First-principles data

compound, symmetry, theory, result
HfSi2C3, Pmm2, LAK, me* 0.38 m0
MoAs (molybdenum monoarsenide), P4/nmm, hybrid DFT (HSE06), lowest zone-centre optic mode frequency (negative when imaginary) 140.7 cm^-1